First-principles data

RPBE gives diffusion of the interstitial H in bulk IrAl (remark: the same calculation in r2SCAN missed its lab check) a migration barrier of 0.55 eV.
optB86b-vdW on r2SCAN geometries predicts that K migration by the vacancy mechanism in Ru2Al3 (I4/mmm) (on Al's site, paired with a vacancy of Al) (remark: not checked against measurements; an upper bound; activation energies built on it missed their lab check) has a migration barrier (within the (001) plane) of 1.88 eV and a upper bound on the migration barrier (in all three dimensions) of 3.78 eV.
RPBE on r2SCAN geometries predicts that Sn migration by the vacancy mechanism in IrSi (Pnma) (on Si's site, paired with a vacancy of Si, axes b < a < c) (remark: not checked against measurements; an upper bound; activation energies built on it missed their lab check) has a migration barrier (along [010]) of 1.38 eV, a upper bound on the migration barrier (in all three dimensions) of 2.64 eV and a top of the highest hop in which the guest moves (above the lowest guest-vacancy pair) of 0.89 eV.
PBEsol on r2SCAN geometries gives vacancy-assisted Ti migration in Os (osmium) (P63/mmc, #194) (on Os's site, paired with a vacancy of Os) (remark: not checked against measurements) a migration barrier (within the (001) plane) of 3.23 eV, a upper bound on the migration barrier (in all three dimensions) of 3.33 eV, a top of the highest hop in which the guest moves (above the lowest guest-vacancy pair) of 1.55 eV and a solute-vacancy binding energy (positive if they attract) of 0.08 eV.
GGA-PBEsol predicts that diffusion of the pair of substitutional W and a vacancy on Ni sites in bulk MnP-type NiSi (remark: not checked against measurements) has a migration barrier of 2.03 eV.
r²SCAN predicts that vacancy-assisted La migration in RuTi (Pm-3m, #221) (starting from La on Ru's site and a vacancy of Ru, whose lowest pair has La moved to Ti's site) (remark: not checked against measurements; a structure wasn't relaxed in its final electronic state; an upper bound; activation energies built on it missed their lab check) has a migration barrier (in all three dimensions) of 4.66 eV and a top of the highest hop in which the guest moves (above the lowest guest-vacancy pair) of 2.68 eV.
RPBE on r2SCAN geometries predicts that migration of the Cr interstitial in ZrC (zirconium monocarbide) (Fm-3m, #225) (remark: not checked against measurements) has a migration barrier (in all three dimensions) of 1.27 eV and a solution energy at the highest saddle (against bulk Cr) of 7.15 eV.
RPBE predicts that diffusion of the interstitial N along the coincidence interface of Al3Sc(111) with N-terminated wurtzite AlN(000-1) (matched at 4:13 surface cells, rotated by 13.9°, AlN strained by 3.2% and 3.2%) (remark: the same calculation in r2SCAN missed its lab check; an idealized interface) has a migration barrier (along [10-1]) of 1.24 eV, a migration barrier (along [-12-1]) of 1.24 eV, a migration barrier in the easiest direction minus the bulk's of 0.34 eV and a migration barrier in the easiest direction minus the bulk's, plus the segregation energy of -1.07 eV.
r²SCAN predicts that migration of the Ge interstitial in MoP (molybdenum phosphide) (P-6m2, #187) (remark: not checked against measurements) has a migration barrier (within the (001) plane) of 1.39 eV, a migration barrier (in all three dimensions) of 1.45 eV, a solution energy at the highest saddle (against bulk Ge) of 7.35 eV, an energy of the true interstitial above the lowest form, where it takes a host atom's site of 0.82 eV and a migration barrier as a true interstitial, never resting on a host atom's site of 0.63 eV.
r²SCAN gives Fe migration by the interstitial mechanism in 3C-SiC (F-43m) (path: the lowest for long-range travel, charge +2) (remark: a change of spin could lower the barrier; not checked against measurements) a migration barrier of 2.74 eV, a migration volume (positive if pressure raises the barrier) of 8.1 Å³, a slope of the migration barrier with tensile biaxial strain in the (001) plane (minimum over orientations) of -165 meV/%, a slope of the migration barrier with tensile biaxial strain in the (001) plane (maximum over orientations) of -142 meV/%, a slope of the migration barrier with tensile strain under uniaxial stress along [110] (minimum over orientations) of -176 meV/% and a slope of the migration barrier with tensile strain under uniaxial stress along [110] (maximum over orientations) of 7 meV/%.
PBEsol on r2SCAN geometries gives vacancy-assisted Cr migration in WC (tungsten carbide) (P-6m2, #187) (on W's site, paired with a vacancy of W) (remark: not checked against measurements; activation energies built on it missed their lab check) a migration barrier (within the (001) plane) of 3.94 eV, a upper bound on the migration barrier (in all three dimensions) of 4.25 eV and a top of the highest hop in which the guest moves (above the lowest guest-vacancy pair) of 3.24 eV.
r²SCAN gives vacancy-assisted Bi migration in Ti5Si3 (pentatitanium trisilicide) (P63/mcm, #193) (on Ti's site, paired with a vacancy of Ti) (remark: not checked against measurements; activation energies built on it missed their lab check) a migration barrier (along [001]) of 2.48 eV, a upper bound on the migration barrier (in all three dimensions) of 3.78 eV and a top of the highest hop in which the guest moves (above the lowest guest-vacancy pair) of 2.48 eV.
HSE gives migration of the Mg(Ca)–V(Ca) pair in cubic calcium fluoride (path: the lowest for long-range travel, charge -2) (remark: not checked against measurements) a migration barrier of 1.56 eV, a migration volume (positive if pressure raises the barrier) of 13.3 Å³, a slope of the migration barrier with tensile biaxial strain in the (001) plane (minimum over orientations) of -170 meV/%, a slope of the migration barrier with tensile biaxial strain in the (001) plane (maximum over orientations) of -20 meV/%, a slope of the migration barrier with tensile strain under uniaxial stress along [110] (minimum over orientations) of -81 meV/% and a slope of the migration barrier with tensile strain under uniaxial stress along [110] (maximum over orientations) of 70 meV/%.
r²SCAN predicts that diffusion of the interstitial N along the coincidence interface of Al3Sc(111) with N-terminated TiN(111) (matched at 1:4 surface cells, rotated by 0°, TiN strained by -3.4% and -3.4%) (remark: this method missed its lab check; an idealized interface) has a migration barrier (along [10-1]) of 0.32 eV, a migration barrier (along [-12-1]) of 0.32 eV, a migration barrier in the easiest direction minus the bulk's of -0.74 eV and a migration barrier in the easiest direction minus the bulk's, plus the segregation energy of -0.97 eV.
GGA-PBEsol gives interstitial F hopping along the Σ3 (111)[1-10] symmetric tilt grain boundary in NiAl with the CsCl structure (remark: not checked against measurements; some host atoms leave their sites in the lowest form) a migration barrier (along [1-10]) of 0.59 eV, a migration barrier (along [11-2]) of 0.59 eV, a migration barrier in the easiest direction minus the bulk's of 0.35 eV and a migration barrier in the easiest direction minus the bulk's, plus the segregation energy of -1.15 eV.
PBEsol on r2SCAN geometries predicts that migration of the Re interstitial in ZrB2 (zirconium diboride) (P6/mmm, #191) (remark: not checked against measurements) has a migration barrier (within the (001) plane) of 2.68 eV, a migration barrier (in all three dimensions) of 2.91 eV, an energy of the true interstitial above the lowest form, where it takes a host atom's site of 1.28 eV and a migration barrier as a true interstitial, never resting on a host atom's site of 1.40 eV.